## BN* dissociation to B* and N* on the Al-terminated Al3Ta(110) surface
rev-vdW-DF2 results
transition-state B–N bond length for the bond being broken: 2.41 Å
magnitude of the TS imaginary frequency with the slab atoms held fixed: 160 cm⁻¹
ΔE_ZPE‡ for the forward reaction: -0.07 eV

## the reaction BH2N(CH3)2* → N(CH3)2* + BH2* on W(110)
rev-vdW-DF2 results
remark: the barrier may be too low, as DFT didn't follow the whole path
transition-state B–N bond length for the bond being broken: 2.38 Å
magnitude of the TS imaginary frequency with the slab atoms held fixed: 236 cm⁻¹
net Bader charge of the adsorbate at the transition state: -0.93 e
ΔE_ZPE‡ for the forward reaction: -0.13 eV